DFT results

| formula | case | method | remark | O K-edge XAS peak cross-section (1st of 2 peaks) [Mb] | O K-edge XAS peak cross-section (peak 2 of 2) [Mb] |
|---|---|---|---|---|---|
| a-InGaZnO4 | O atom (neighbours Ga at 2.07 Å (which has 5 O), In at 2.09 Å (5 O), In at 2.13 Å (6 O), Zn at 2.27 Å (5 O)), defect-free, quenched sample 7, rearranged to a lower form, 1 eV broadening, energy scale calibrated to ZnO's measured peak | LAK with a full core hole on r2SCAN geometries | not checked against measurements; a learned potential made the glass | 0.72 | 0.83 |